Computed values

titanium disilicide [Cmcm], freestanding 0.46 nm (110) film, 8 atomic layers, symmetric Si termination, as-cut d_12 = 0.40 Å to the subsurface Si layer, T = 300 K, I ∥ [001]
functional: r2SCAN
remark: not checked against measurements
Sharvin conductance per unit width: 4.20 G₀/nm
ballistic Landauer conductance per cross-sectional area G/A: 0.715 ×10¹⁵ S/m²
area-normalized ballistic conductance relative to bulk: 1.91
conductivity relative to bulk at the same constant relaxation time: 1.45

the gas-phase dissociation MnOF2⁺ → MnF2 + O⁺
functional: ωB97M-V//ωB97X-D3(BJ)
remark: not checked against measurements; the double hybrid and the other functionals disagree; spin-contaminated
E_diss at 0 K: 4.69 eV

gaseous Cu(acac)(PF3), name: (acetylacetonato)(trifluorophosphine)copper
functional: binary-encounter-Bethe (BEB) theory on Hartree-Fock orbitals with an ωB97M-V threshold
remark: not checked against measurements; Hartree-Fock's electronic state may differ from DFT's
total electron ionization cross section at 10 eV: 0.307 Å²
total electron ionization cross section at 12 eV: 0.754 Å²
total electron ionization cross section at 15 eV: 1.73 Å²
total electron ionization cross section at 20 eV: 4.65 Å²
total electron ionization cross section at 30 eV: 10.6 Å²
total electron ionization cross section at 50 eV: 17.0 Å²

SiGe (F-43m) with Sb replacing 3.12% of the Si atoms (7.3×10²⁰ cm⁻³), non-SOC calculation, ordered alloy host at its undoped r2SCAN lattice constants, periodic neutral impurity array
functional: HSE06 on r2SCAN geometries
remark: not checked against measurements
Fermi level referenced to the CBM in the charged, jellium-compensated undoped cell with as many conduction electrons: 0.244 eV